First-principles data

| Formula | Symmetry | Case | Theory | Longest Ir–neighbour distance in the first coordination sphere [Å] | Lattice strain Δd/d_0 of the (010) planes [%] |
|---|---|---|---|---|---|
| Ba3IrO6 | No. 12 | -2.4% biaxial strain in the (010) plane | hybrid DFT (HSE06) | 1.935 | 2.510 |